| Crystal | Symmetry | Case | Theory | Result |
|---|---|---|---|---|
| wolframite-type ZnWO4 | - | - | hybrid DFT (HSE06) | lattice thermal conductivity in its best direction at 300 K by the Boltzmann equation in HSE06 5.54 W/(m K) |
| BaGe2P2 | No. 105 | (001) facet | r2SCAN+rVV10 | surface energy 0.87 J/m2 |